At the PBEsol level, hexagonal NiWSb₂ (space group P6₃/mmc) (remark: without LO-TO splitting) shows a highest phonon wavenumber at q = 0 (without LO–TO splitting) of 228 cm^-1.